DFT results

Within r²SCAN+rVV10, C12H22O6Zn [P-1] is found to have a distance between the nearest hydrogen and oxygen atoms of 0.99 Å, a distance between the nearest hydrogen and carbon atoms of 1.08 Å, a distance between the nearest carbon and oxygen atoms of 1.26 Å and a distance between the nearest zinc and oxygen atoms of 2.03 Å.

Ca2FeRuB2 [P-4m2] was studied in r²SCAN+rVV10, where its distance between the nearest iron and boron atoms equals 2.07 Å, its distance between the nearest ruthenium and boron atoms equals 2.07 Å and its distance between the nearest calcium and boron atoms equals 3.04 Å.